First-principles data

formula	system	method	remark	rms width of the whole ESR spectrum from In, Ga and H hyperfine coupling [mT]	rms width of the whole ESR spectrum from In, Ga and H hyperfine coupling with the dominant nucleus omitted [mT]	spin-density participation ratio normalised to a cell of about 170 atoms
InGaZnO$_{4}$ (amorphous)	O vacancy (charge +1; the missing O was bonded to 3 In; nearest metals In at 1.9 Å, In at 2.0 Å, In at 2.2 Å, Zn at 3.1 Å and In at 3.2 Å)	HSE06 on r²SCAN geometries	not checked against measurements; a learned potential made the glass; it may ionize in a larger cell; this form is never the stable one in HSE06	320.9	48.1	0.047